Calculated properties

With LDA, we obtain for MoAl (Cmme) a density of states within about 0.2 eV of the Fermi level of 0.656 states/eV per atom and a mean Fermi velocity of 4.820 10⁵ m/s. In the lab, GaSb (F-43m) shows a bulk modulus of 55 GPa (cubic). With LDA, we obtain for zinc-blende GaSb (F-43m) a bulk modulus of 56 GPa. Calculations on HfZrN2 (P4/mmm) (+0.8% biaxial strain in the (001) plane) with r²SCAN yield a lowest optical phonon at the zone centre (negative if imaginary) of 173.3 cm⁻¹. With GW (G0W0@PBEsol), we obtain for CsKCl2 (R-3m) (at 4 GPa) a calculated smallest direct gap of 8.012 eV.